Calculated properties

compound; symmetry; functional; result
C₁₅H₁₁IO₂S; #2; r²SCAN+rVV10; "EFG tensor eigenvalue Vzz for S -19.6 ×10²¹ V/m²; (Vxx − Vyy)/Vzz at the S site 0.21; magnitude of e²qQ/h at the S site 32.9 MHz; highest-frequency S NQR line 16.6 MHz; EFG tensor eigenvalue Vzz for I 108 ×10²¹ V/m²; (Vxx − Vyy)/Vzz at the I site 0.07"
ordered Cs₁.₅K₀.₅CdSn; #6; DFT (r2SCAN); "EFG tensor eigenvalue Vzz for K -0.67 ×10²¹ V/m²; (Vxx − Vyy)/Vzz at the K site 0.86; magnitude of e²qQ/h at the K site 0.972 MHz; highest-frequency K NQR line 0.543 MHz; EFG tensor eigenvalue Vzz for Cd -24.9 ×10²¹ V/m²; (Vxx − Vyy)/Vzz at the Cd site 0.25"